formula	space group	theory	result
AlB2-type HfB2	P6/mmm	rMS-RPBEl	density of states within about 0.4 eV of the Fermi level 0.098 states/eV per atom
Zr₂TiVAs₂	Immm	DFT (r2SCAN)	density of states within about 0.4 eV of the Fermi level 0.470 states/eV per atom; highest zone-centre vibration of the computed cell 322.5 cm⁻¹